Computed values

TaAuPtPd [I-4m2]
functional: DFT (PBEsol)
softest optical mode frequency at q = 0 (negative if unstable): 110.0 1/cm
phonon contribution to the basal-plane electrical resistivity at 300 K: 30.12 μΩ-cm
e-ph resistivity at 300 K (I ∥ c): 70.38 μΩ-cm
electron-phonon coupling parameter: 0.417
electronic MFP λe (T = 300 K): 4.922 nm